Crystal & Space group & Case & Theory & Remark & Result & experiment \\
\hline
Al$_3$Nb$_3$N$_8$ & Pm, monoclinic & - & PBEsol & - & formation energy -0.96 eV/atom & - \\
lithium tantalate (LiTaO$_3$) & R$\bar{3}$c, rhombohedral & under biaxial strain of +4.5% in the (0001) plane, other dimensions fixed & TASK & - & calculated minimum vertical band gap 4.066 eV & unstrained LiTaO3 (R3c): smallest direct gap = 4.9 eV (298 K) \\
NaLiHgTe$_2$ & P$\bar{4}$m2, tetragonal & - & PET-OMAD-S (machine-learned potential) & without LO-TO splitting & maximum zone-center phonon frequency (no LO-TO splitting) 274 cm-1 & - \\
GeSb$_2$Se$_2$Te$_2$ & R3m, rhombohedral & - & r2SCAN0 & - & calculated E$_g$ 0.47 eV & - \\
Heusler Co2MnSi & Fm-3m & on the lattice of Co2MnGa & LDA & - & bulk modulus K 225 GPa & - \\
Sn$_6$SSe$_3$Te$_2$ & Pm, monoclinic & using the Pb$_6$SSe$_3$Te$_2$ cell parameters & HSE06@PBE & - & calculated minimum vertical band gap 0.435 eV & - \\
L12 Fe$_3$Ga & Pm$\bar{3}$m, cubic & -2.4% axial strain in the [001] direction & LAK & - & average DOS within approximately ±0.2 eV of the Fermi level 0.479 states/eV per atom; average band velocity magnitude at E$_F$ 4.130 10⁵ m/s; electron spin polarization in an energy window around E$_F$ -27.15 %; maximum site-projected spin moment 2.702 μ_B & unstrained Fe3Ga (Fm-3m): ordered moment = 2.18 μB (for Fe, 298 K, site D) \\
Ba$_2$ZrTiS$_6$ & P$\bar{3}$m1, trigonal & - & PET-OMat-S (machine-learned potential) & - & elastic stiffness c11 71.15 GPa; elastic stiffness c12 26.77 GPa; elastic stiffness c13 9.42 GPa; elastic stiffness c33 82.58 GPa; elastic stiffness c44 -2.62 GPa & - \\
ordered Ba$_{0.25}$Ca$_{0.75}$O & C2/m, monoclinic & under biaxial strain of -2.25% in the (010) plane, other dimensions fixed & rigid-ion Morse (force field) & - & strain energy per atom 11.05 meV atom⁻¹; mean in-plane stress σ$_∥$ (positive = tensile) -5.507 GPa & - \\
LaAlLu$_2$O$_6$ & Amm2, orthorhombic & - & PW91 & doubtful: it includes the strain energy of another functional's geometry & formation energy -3.33 eV/atom & - \\
Ni$_3$Sb$_2$PCl & C2, monoclinic & - & PBEsol & - & shortest bond length from Ni to its first coordination sphere 2.139 Å; longest center-to-vertex distance in the Ni coordination polyhedron 2.290 Å & - \\
ScAl$_3$O$_6$ & R3, rhombohedral & - & PBEsol & - & G$_H$ 119.7 GPa; VRH Young's modulus 303.6 GPa; elastic stiffness c11 410.1 GPa; elastic stiffness c12 171.3 GPa; elastic stiffness c13 115.1 GPa & - \\
Ni2Cu3 & C2/m & -3% biaxial strain in the (001) plane & r²SCAN & - & cell parameter a 7.615 Å; b 3.436 Å; unit-cell edge length c 5.509 Å; crystal density 9.554 g cm⁻³; average nearest-neighbor distance ⟨d$_{NN}$⟩ 2.417 Å; shortest bond length from Cu to its first coordination sphere 2.422 Å & - \\
BaAl2SnO6 & I-42m & - & r²SCAN & - & crystal density 6.163 g cm⁻³; average nearest-neighbor distance ⟨d$_{NN}$⟩ 2.019 Å; cell parameter a 5.406 Å; unit-cell edge length c 7.485 Å; average nearest-neighbor distance at the 20-coordinate Ba site 2.950 Å & - \\
Sr$_2$TiSnO$_6$ & P4/mmm, tetragonal & - & HSE03 & - & calculated E$_g$ 3.20 eV & - \\
CaFe$_2$OS$_2$ & Pmmn, orthorhombic & - & LDA & - & magnetic moment per atom 0.96 μB/atom & - \\
Pb$_3$O$_2$Se & I4/mmm, tetragonal & - & MACE-MPA-0 (machine-learned potential) & - & formation energy -0.73 eV/atom & - \\
Ga2Al2PAs3 & P-4m2 & +0.5% biaxial strain in the (001) plane & r2SCAN+D3(BJ)-ATM & - & calculated minimum vertical band gap 1.595 eV & - \\
KFeVO$_4$ & Cmcm, orthorhombic & - & PBE+U & - & formation energy -2.12 eV/atom & - \\
AlB$_3$N$_4$ & Pmm2, orthorhombic & pressurized to 4.5 GPa & GFN1-xTB (tight binding) & - & mean atomic volume 9.6 Å3/atom & - \\
NiMoAl$_{10}$ & P312, trigonal & (0001) plane strained biaxially by -0.5% & AM05 & - & average DOS within approximately ±0.4 eV of the Fermi level 0.488 states/eV per atom; strain energy per atom 0.480 meV atom⁻¹; mean in-plane stress σ$_∥$ (positive = tensile) -1.099 GPa & - \\
BaCuSnTe$_4$ & I$\bar{4}$, tetragonal & - & PBE & - & mean atomic volume 33.7 Å3/atom & - \\
LaYbTi$_2$O$_6$ & P4/mmm, tetragonal & - & MACE-MPA-0 (machine-learned potential) & - & lowest zone-center optical phonon frequency (negative if imaginary) -121.2 cm-1 & - \\
PbSnSTe & P4/mmm, tetragonal & - & PET-OMat-S (machine-learned potential) & - & lowest zone-center optical phonon frequency (negative if imaginary) -125.4 cm-1 & - \\
Co2Ni7Cu19 & P4mm & - & PBE & - & magnetic moment per atom 0.15 μB/atom & - \\
Ge$_2$BiGaTe$_5$ & P3m1, trigonal & P3m1 ordered phase, 10% dissimilar pairs & MACE-MPA-0 (machine-learned potential) & doubtful: it includes the strain energy of another functional's geometry & formation energy -0.16 eV/atom & - \\
In$_3$Ga$_3$P$_4$Sb$_2$ & P3m1, trigonal & - & PET-OMat-S (machine-learned potential) & - & formation energy -0.17 eV/atom & - \\
wurtzite silicon carbide & - & hexagonal wurtzite as starting point & PBEsol & - & formation energy -0.27 eV/atom & SiC (phase not stated): formation enthalpy = -65.3 kJ/mol (298 K, marked uncertain) \\
TiSi & Cmmm & +1% uniaxial strain along [001] & PBEsol & - & mean atomic volume 14.2 Å3/atom & - \\
PbSiO4 & I-4 & - & PBE & - & mean atomic volume 19.1 Å3/atom & - \\
EuMnSiO$_4$ & P2$_1$2$_1$2$_1$, orthorhombic & - & PBE+U & - & formation energy -2.96 eV/atom & - \\
In$_2$GaP$_3$ & I$\bar{4}$m2, tetragonal & under biaxial strain of -3% in the (001) plane, other dimensions fixed & PBEsol & without LO-TO splitting & maximum zone-center phonon frequency (no LO-TO splitting) 369 cm-1 & - \\